Task: estimate the LDA result for wurtzite GaN containing 33.3 at.% neodymium relative to total cations (zero external stress, random alloy modelled by one Ga32Nd16N48 SQS) (remark: not checked against measurements).
Answer: kt^2 5.5 %

Task: estimate the PBEsol result for wurtzite ZnO with Y on 4.17% of the cation sites and compensating vacancies on 2.08% of the cation sites (stress-free, one quasi-random Zn45Y2O48 cell) (remark: not checked against measurements).
Answer: kt^2 8.2 %

Task: estimate the r2SCAN result for wurtzite Al0.67Sc0.33N with Ca on 4.17% of the cation sites and Hf on 4.17% of the cation sites (stress-free, one quasi-random Al28Sc16Hf2Ca2N48 cell) (remark: the same calculation in r2SCAN+rVV10 missed its lab check).
Answer: kt^2 20.8 %

Task: estimate the r²SCAN+rVV10 result for wz-GaN:Be,Zr with 4.17% Be and 4.17% Zr as percentages of all cation sites (zero external stress, random alloy modelled by one Ga44Be2Zr2N48 SQS) (remark: not checked against measurements).
Answer: kt^2 2.0 %

Q: What does r2SCAN give for wurtzite ZnO with Cd on 8.33% of the cation sites ((0001) film at -1% biaxial strain, one quasi-random Zn44Cd4O48 cell) (remark: not checked against measurements)?
A: The kt^2 is 6.6 %.

Q: What does r²SCAN+rVV10 give for wurtzite Zn0.67Mg0.33O doped with Si (2.08% of cation sites), charge-compensated by cation vacancies (2.08% of cation sites) (zero external stress, random alloy modelled by one Zn30Mg16SiO48 SQS) (remark: not checked against measurements)?
A: The kt^2 is 13.7 %.

Q: What does LDA give for wz-AlN:In,La with 16.7% In and 16.7% La as percentages of all cation sites (zero external stress, random alloy modelled by one Al32In8La8N48 SQS) (remark: the same calculation in r2SCAN+rVV10 missed its lab check)?
A: The kt^2 is 4.8 %.

Q: What does HSE06 give for wurtzite ZnS containing 4.17 at.% cadmium relative to total cations (zero external stress, random alloy modelled by one Zn46Cd2S48 SQS) (remark: not checked against measurements)?
A: The kt^2 is 0.3 %.